First-principles data

RPBE//rev-vdW-DF2 run on NbI5 adsorbed on Si-terminated NbSi2(10-12) with 13.7 × 10¹⁴ atoms/cm² of predeposited Si, 1.53 nm² cell (remark: the same calculation in rev-vdW-DF2 missed its lab check on clean surfaces; the surface itself rearranges; an adsorbed state may be short-lived; it may split as it lands; the layer has a lower arrangement that the search missed) finished: change in adsorption energy from the clean surface (positive if weaker) = 0.71 eV
harmonic transition-state theory on rev-vdW-DF2 run on I transfer from adsorbed SiIN(CH3)2 to the Mo/Si-terminated tetragonal MoSi2(110) surface to give SiN(CH3)2* and I* (remark: this method missed its lab check on barriers; the saddle has no imaginary mode on a rigid slab) finished: log10 of the backward rate constant in s⁻¹ (300 °C, per site at unit coverages) = 12.4